First-principles data

| Crystal | Space group | System | Method | Remark | E_surf [J/m²] |
|---|---|---|---|---|---|
| Ti6CN3(001) surface | P2_1/m, No. 11 | 8.3 Å slab | hybrid DFT (HSE06) | doubtful: it includes the strain energy of another functional's geometry | 2.73 |